DFT results

| crystal | space group | case | functional | remark | result | experiment |
|---|---|---|---|---|---|---|
| cadmium zinc telluride Cd2ZnTe3 | #44 | +1.5% uniaxial strain along [001] | r2SCAN | - | strain energy E_s 0.699 meV atom⁻¹; uniaxial stress (tension positive) 0.463 GPa | - |
| TiSiN2O | #9 | - | mBJ | - | effective mass of electrons 4.75 m₀ | - |
| PbO | - | sheet | PBEsol | - | VBM depth below vacuum 4.70 eV | - |
| anatase TiO2 | I41/amd | +3% biaxial strain in the (001) plane, other dimensions held | PBE | - | lowest optical phonon frequency at Γ (imaginary shown as negative) -123.1 cm^-1; mean high-frequency relative permittivity 6.782; orientationally averaged refractive index in the long-wavelength limit 2.604; birefringence n_∥ − n_⊥ relative to the optic axis -0.056 | unstrained TiO2 (anatase, I41/amd): electronic permittivity = 6.25 (single crystal, from square of refractive index), refractive index = 2.554 (at 589 nm), size of the birefringence = 0.073 (at 589 nm) |
| Sr2Cs2Cl3Br3 | #115 | - | PET-OMAD-S (machine-learned potential) | without LO-TO splitting | top zone-centre optical mode 251 cm^-1 | - |
| vanadium tantalum tungsten carbide VTaWC3 | #156 | - | PBE | doubtful: it includes the strain energy of another functional's geometry | E_form -0.31 eV atom⁻¹ | - |
| ZnHg2Se2Te | #71 | - | PBEsol | - | E_form -0.14 eV atom⁻¹ | - |
| iron cobalt boride Fe3CoB4 | #6 | - | PET-OMat-S (machine-learned potential) | - | compression modulus 263 GPa | - |
| Zr-Ag-Ni compound Zr2AgNi | #123 | - | PET-OMat-S (machine-learned potential) | - | atomic volume 18.2 A^3/atom | - |
| Li2GaAlO4 | C2/m | +3% biaxial strain in the (010) plane, other dimensions held | PET-OMAD-S+D3(BJ) (machine-learned potential) | - | strain energy E_s 14.86 meV atom⁻¹; mean in-plane stress σ_∥ (positive = tensile) 9.096 GPa | - |
| platinum nickel silicide PtNiSi | #216 | at 10 GPa | PBE | - | length of lattice vector a 5.521 Å; density 11.12 g/cm^3; avg. NN distance r_NN 2.391 Å; shortest bond length from Si to its first coordination sphere 2.391 Å; longest Si–neighbour distance in the first coordination sphere 2.391 Å; volume change -4.999 % | - |
| WPF | P-6m2 | - | rev-vdW-DF2 | - | E_form -0.43 eV atom⁻¹ | - |